DFT results

Calculations on the reaction SiC4H10* + SiC4H9* + H* → Si2C4H11* + C4H9* at a full inhibitor layer of butylsilane (bound by SiH3(nBu) → SiC4H10* + H2; 6.3 per nm²) on Ru(0001) (clean surface) (surface cell area 1.57 nm²) with transition-state theory on rev-vdW-DF2//r2SCAN+rVV10 (remark: r2SCAN+rVV10 missed its lab check on layers' densities and losses; the product can fall back, so it assumes a further step that takes 1 s; the products may lie far above their lowest places; with estimated vibrations) yield a lg(r_net / s⁻¹) per site, competing pathways excluded, T = 150 °C of -21.6, a lg(r_net / s⁻¹) per site, competing pathways excluded, T = 250 °C of -17.5, a lg(r_net / s⁻¹) per site, competing pathways excluded, T = 350 °C of -14.7 and a lg(r_net / s⁻¹) per site, competing pathways excluded, T = 450 °C of -12.7.

With transition-state theory on optB88-vdW//r2SCAN+rVV10, we obtain for the reaction Mo(CO)6 → Mo(CO)5* + CO* at a full inhibitor layer of 2,2,6,6-tetramethyl-3,5-heptanedione (enol) (bound by Hthd → C11H19O2* + ½ H2; 1.7 per nm²) on clean TiN(100) surface (at a gas pressure of 10 Pa, in a 1.78 nm² simulation cell) (remark: not checked against measurements; an unconfirmed saddle; its electronic state is in doubt; with estimated vibrations) an activation energy for reaction out of the adsorbed state from the Arrhenius equation at 250 °C of 0.77 eV, a log10(k/s⁻¹) from the adsorbed state at 250 °C of 3.1 and a log10 of the one-way (forward) rate per site in s⁻¹ at 250 °C, with no reverse reaction of -4.0.

With optB88-vdW//r2SCAN+rVV10, we obtain for tetrakis(dimethylamido)hafnium adsorbed on a full inhibitor layer of pinacolborane (bound by HBpin → BC6H12O2* + ½ H2; 2.7 per nm²) on W(110) (clean surface) (surface cell area 1.48 nm²) (remark: not checked against measurements) a molecular adsorption energy, E(surface + molecule) − E(surface) − E(molecule) of -0.97 eV.

With HSE06-D3(BJ)//r2SCAN+rVV10, we obtain for the reaction Ru(dmbd)(CO)3 → Ru(dmbd)(CO)2* + CO (Ru(dmbd)(CO)3 = tricarbonyl(2,3-dimethylbutadiene)ruthenium) on amorphous HfO2 with 6.7 OH per 100 Å² of surface (surface cell area 1.19 nm²) (remark: not checked against measurements; one patch of a glass that a learned potential made) a ΔEr for non-interacting reactants going to non-interacting products, with the surface annealed of 0.15 eV.

With RPBE//r2SCAN+rVV10, we obtain for the reaction C4H10O3P* + H2 → BuPO3H2 + H* at a full inhibitor layer of butylphosphonic acid (bound by BuPO3H2 → PC4H10O3* + ½ H2; 5.9 per nm²) on Mo(110) (clean surface) (surface cell area 1.54 nm²) (remark: r2SCAN+rVV10 missed its lab check on layers' densities and losses; other bonds change too) a reaction energy to the adsorbed products, relative to the separated reactants of 1.29 eV, a reaction energy from the separated reactants to the separated products of -2.65 eV and an E_des of the gaseous product of -3.94 eV.

With optB88-vdW//r2SCAN+rVV10, we obtain for the reaction Ru(tmm)(CO)3 → Ru(tmm)(CO)2* + CO* (Ru(tmm)(CO)3 = tricarbonyl(trimethylenemethane)ruthenium) at a full inhibitor layer of 1-hexene (bound by BuCHCH2 → C6H11* + ½ H2; 2.7 per nm²) on Cu(111) (clean surface) (surface cell area 1.48 nm²) (remark: not checked against measurements; the inhibitors move aside, over an unknown barrier; the top may be a constrained point on the way into the layer) a ΔETS (vs. separated reactants) of 0.20 eV and a ΔETS = ETS(with inhibitor) − ETS(without inhibitor), best site on each surface of 0.24 eV.

With transition-state theory on optB88-vdW//r2SCAN+rVV10, we obtain for the reaction O-[C3H9Si]* + Cu(hfac)2 → O-Cu(hfac)* + [C3H9Si]hfac (Cu(hfac)2 = bis(hexafluoroacetylacetonato)copper) at a full inhibitor layer of (dimethylamino)trimethylsilane (bound by SiMe3(NMe2) + H* → SiC3H9* + C2H7N; 2.8 per nm²) on amorphous SiO2 with 4.1 OH per 100 Å² of surface (at a gas pressure of 10 Pa, in a 1.45 nm² simulation cell) (remark: not checked against measurements; crowded by its periodic images; one patch of a glass that a learned potential made; the slab has a lower form; with estimated vibrations) a lg(r_net / s⁻¹) per site, competing pathways excluded, T = 150 °C of -19.4, a lg(r_net / s⁻¹) per site, competing pathways excluded, T = 250 °C of -16.2 and a lg(r_net / s⁻¹) per site, competing pathways excluded, T = 350 °C of -14.1.

Calculations on the reaction Si2H6 → SiH2(SiH3)* + H* (with one of the surface's OH pulled off it and onto the Si, so that the unit has no bond to the surface) on amorphous Al2O3 with 7.2 OH per 100 Å² of surface (surface cell area 1.11 nm²) with ωB97M-V//r2SCAN+rVV10 (remark: not checked against measurements; a product has no bond to the surface, and might desorb; one patch of a glass that a learned potential made; the slab has a lower form) yield a reaction energy to the adsorbed products, relative to the separated reactants of -0.30 eV.